{"compound": "Mn3Ge(111) surface", "space_group": "Pm-3m, No. 221", "system": "4.1 Å film", "method": "DFT (PBEsol)", "electronic density of states near the Fermi level (within about 0.2 eV) [states/eV per atom]": 1.007, "DOS spin polarization near EF [%]": 30.00, "maximum local spin moment [Bohr magnetons]": 0.864}
{"compound": "fcc titanium(110) surface", "system": "5.7 Å film", "method": "DFT (PBE)", "electronic density of states near the Fermi level (within about 0.2 eV) [states/eV per atom]": 1.853}
{"compound": "NbNi3", "space_group": "Pmmn", "method": "r2SCAN meta-GGA", "electronic density of states near the Fermi level (within about 0.2 eV) [states/eV per atom]": 0.637}
{"compound": "Zr2Si", "space_group": "I4/mcm", "system": "(101) surface, 6.2 Å film", "method": "AM05", "electronic density of states near the Fermi level (within about 0.2 eV) [states/eV per atom]": 1.020}
{"compound": "hcp strontium(10-10) surface", "space_group": "P6_3/mmc, No. 194", "system": "7.2 Å film", "method": "DFT (PBE)", "electronic density of states near the Fermi level (within about 0.2 eV) [states/eV per atom]": 1.409}
{"compound": "Heusler AuAgZn2(110) surface", "system": "6.6 Å film", "method": "WC", "electronic density of states near the Fermi level (within about 0.2 eV) [states/eV per atom]": 0.365}
{"compound": "Fe2PtNi", "space_group": "Pmmm", "system": "(110) surface, 6.4 Å film", "method": "DFT (PBEsol)", "electronic density of states near the Fermi level (within about 0.2 eV) [states/eV per atom]": 0.899, "DOS spin polarization near EF [%]": -60.52, "maximum local spin moment [Bohr magnetons]": 2.857}
{"compound": "hcp Co", "space_group": "P63/mmc", "system": "(0001) surface, 10.1 Å film", "method": "DFT (PBEsol)", "electronic density of states near the Fermi level (within about 0.2 eV) [states/eV per atom]": 0.997, "DOS spin polarization near EF [%]": -68.38, "maximum local spin moment [Bohr magnetons]": 1.791}
{"compound": "ordered W0.5Mo0.5(010) surface", "space_group": "Cmmm, No. 65", "system": "11.1 Å film", "method": "DFT (PBEsol)", "electronic density of states near the Fermi level (within about 0.2 eV) [states/eV per atom]": 0.734}
{"compound": "TiNbO4", "space_group": "I-4m2, No. 119", "method": "DFT (PBEsol)", "electronic density of states near the Fermi level (within about 0.2 eV) [states/eV per atom]": 0.629, "DOS spin polarization near EF [%]": 51.68, "maximum local spin moment [Bohr magnetons]": 0.348}
{"compound": "RuCuAl4(100) surface", "space_group": "I422, No. 97", "system": "5.9 Å film", "method": "DFT (PBEsol)", "electronic density of states near the Fermi level (within about 0.2 eV) [states/eV per atom]": 0.685}
{"compound": "TaNb2C3(001) surface", "space_group": "Immm, No. 71", "system": "9.5 Å film", "method": "DFT (PBE)", "electronic density of states near the Fermi level (within about 0.2 eV) [states/eV per atom]": 0.385}
{"compound": "YCuCoP2(100) surface", "space_group": "I-4m2, No. 119", "system": "7.7 Å film", "method": "DFT (PBE)", "electronic density of states near the Fermi level (within about 0.2 eV) [states/eV per atom]": 0.572}
{"compound": "YScAs2(110) surface", "space_group": "P4/mmm, No. 123", "system": "11.2 Å film", "method": "DFT (PBEsol)", "electronic density of states near the Fermi level (within about 0.2 eV) [states/eV per atom]": 0.092}
{"compound": "VMoNi4", "space_group": "C2/m", "system": "(100) surface, 4.2 Å film", "method": "DFT (PBEsol)", "electronic density of states near the Fermi level (within about 0.2 eV) [states/eV per atom]": 1.196}
{"compound": "bcc iron(110) surface", "system": "5.9 Å film", "method": "DFT (PBEsol)", "remark": "doubtful", "electronic density of states near the Fermi level (within about 0.2 eV) [states/eV per atom]": 1.160}